gaseous ZrClBr, name: bromochlorozirconium
functional: ωB97M-V//ωB97X-D3(BJ)
remark: a ground state's spin is unsure
change in the anion's energy on relaxing from the neutral's geometry: -0.14 eV

gaseous NiH2, name: nickel dihydride
functional: ωB97M-V//ωB97X-D3(BJ)
remark: a ground state's spin is unsure
change in the anion's energy on relaxing from the neutral's geometry: -0.57 eV

gaseous RuH2(CO), name: carbonyldihydridoruthenium
functional: ωB97M-V//ωB97X-D3(BJ)
change in the anion's energy on relaxing from the neutral's geometry: -0.49 eV

gaseous HfI, name: hafnium monoiodide
functional: ωB97M-V//ωB97X-D3(BJ)
change in the anion's energy on relaxing from the neutral's geometry: -0.18 eV

gaseous Ir(hfac), name: (hexafluoroacetylacetonato)iridium
functional: ωB97M-V//ωB97X-D3(BJ)
remark: spin-contaminated
change in the anion's energy on relaxing from the neutral's geometry: -0.32 eV

gaseous Re(OH)3, name: trihydroxorhenium
functional: ωB97M-V//ωB97X-D3(BJ)
change in the anion's energy on relaxing from the neutral's geometry: -0.41 eV

gaseous MnCl2, name: manganese dichloride
functional: ωB97M-V//ωB97X-D3(BJ)
change in the anion's energy on relaxing from the neutral's geometry: -0.02 eV

gaseous Hf(SH), name: (sulfanyl)hafnium
functional: ωB97M-V//ωB97X-D3(BJ)
remark: the neutral has a lower form
change in the anion's energy on relaxing from the neutral's geometry (the anion is rearranged): -2.27 eV

gaseous FeOCl, name: chlorooxoiron
functional: ωB97M-V//ωB97X-D3(BJ)
remark: a ground state's spin is unsure
change in the anion's energy on relaxing from the neutral's geometry: -0.07 eV

gaseous MoH, name: molybdenum monohydride
functional: ωB97M-V//ωB97X-D3(BJ)
remark: a ground state's spin is unsure
change in the anion's energy on relaxing from the neutral's geometry: -0.01 eV

gaseous W(NH2)3, name: triamidotungsten
functional: ωB97M-V//ωB97X-D3(BJ)
change in the anion's energy on relaxing from the neutral's geometry: 0.00 eV

gaseous SnCl3(NC4H8), name: trichloro(pyrrolidino)tin
functional: ωB97M-V//ωB97X-D3(BJ)
change in the anion's energy on relaxing from the neutral's geometry: -1.47 eV

gaseous FeCp(OH), name: (cyclopentadienyl)(hydroxo)iron
functional: ωB97M-V//ωB97X-D3(BJ)
change in the anion's energy on relaxing from the neutral's geometry: -0.09 eV

gaseous WOI, name: iodooxotungsten
functional: ωB97M-V//ωB97X-D3(BJ)
remark: a ground state's spin is unsure
change in the anion's energy on relaxing from the neutral's geometry: -0.12 eV

gaseous Ru(MeCp), name: (methylcyclopentadienyl)ruthenium
functional: ωB97M-V//ωB97X-D3(BJ)
remark: a ground state's spin is unsure
change in the anion's energy on relaxing from the neutral's geometry: -0.01 eV

gaseous LaF, name: lanthanum monofluoride
functional: ωB97M-V//ωB97X-D3(BJ)
remark: spin-contaminated
change in the anion's energy on relaxing from the neutral's geometry: 0.01 eV

gaseous MnCl3, name: manganese trichloride
functional: ωB97M-V//ωB97X-D3(BJ)
change in the anion's energy on relaxing from the neutral's geometry: -0.73 eV

gaseous WSF, name: fluorosulfidotungsten
functional: ωB97M-V//ωB97X-D3(BJ)
remark: a ground state's spin is unsure
change in the anion's energy on relaxing from the neutral's geometry: -0.10 eV

gaseous PtF, name: platinum monofluoride
functional: ωB97M-V//ωB97X-D3(BJ)
change in the anion's energy on relaxing from the neutral's geometry: 0.00 eV

gaseous Fe(CO)(NO), name: carbonyl(nitrosyl)iron
functional: ωB97M-V//ωB97X-D3(BJ)
remark: spin-contaminated
change in the anion's energy on relaxing from the neutral's geometry: -0.27 eV

gaseous NbCl4(NHMe), name: tetrachloro(methylamido)niobium
functional: ωB97M-V//ωB97X-D3(BJ)
change in the anion's energy on relaxing from the neutral's geometry: -0.38 eV

gaseous WHF3, name: trifluorohydridotungsten
functional: ωB97M-V//ωB97X-D3(BJ)
remark: a ground state's spin is unsure
change in the anion's energy on relaxing from the neutral's geometry: -1.32 eV

gaseous SnCl3(NiPr2), name: trichloro(diisopropylamido)tin
functional: ωB97M-V//ωB97X-D3(BJ)
change in the anion's energy on relaxing from the neutral's geometry: -1.43 eV

gaseous RuS, name: ruthenium monosulfide
functional: ωB97M-V//ωB97X-D3(BJ)
change in the anion's energy on relaxing from the neutral's geometry: -0.02 eV

gaseous Ta(NtBu)Br2, name: dibromo(tert-butylimido)tantalum
functional: ωB97M-V//ωB97X-D3(BJ)
remark: a ground state's spin is unsure; spin-contaminated
change in the anion's energy on relaxing from the neutral's geometry: -0.04 eV

gaseous RuMe, name: methylruthenium
functional: ωB97M-V//ωB97X-D3(BJ)
remark: spin-contaminated
change in the anion's energy on relaxing from the neutral's geometry: 0.00 eV

gaseous Cu(CO), name: carbonylcopper
functional: ωB97M-V//ωB97X-D3(BJ)
remark: a ground state's spin is unsure
change in the anion's energy on relaxing from the neutral's geometry (the anion is in loosely held pieces): -0.27 eV

gaseous CrBr4, name: chromium tetrabromide
functional: ωB97M-V//ωB97X-D3(BJ)
change in the anion's energy on relaxing from the neutral's geometry: -0.63 eV

gaseous RuBr4, name: ruthenium tetrabromide
functional: ωB97M-V//ωB97X-D3(BJ)
remark: a ground state's spin is unsure
change in the anion's energy on relaxing from the neutral's geometry: -0.93 eV

gaseous O2CH, name: the neutral radical of the formato ligand
functional: ωB97M-V//ωB97X-D3(BJ)
change in the anion's energy on relaxing from the neutral's geometry: -0.35 eV

gaseous PdF4, name: palladium tetrafluoride
functional: ωB97M-V//ωB97X-D3(BJ)
change in the anion's energy on relaxing from the neutral's geometry: -0.48 eV

gaseous CH2=CF, name: 1-fluorovinyl radical
functional: ωB97M-V//ωB97X-D3(BJ)
change in the anion's energy on relaxing from the neutral's geometry: -0.71 eV